A Ga atom (bonded to 5 O at 1.82 to 2.23 Å) in amorphous phase of In-Ga-Zn-O with 2:3:1 cation stoichiometry (melt-quench model no. 6, without defects) was studied in r²SCAN (remark: such values missed their lab check; a learned potential made the glass), where its C_Q (e²qQ/h) of ⁷¹Ga equals 16.9 MHz and its η (EFG) equals 0.56.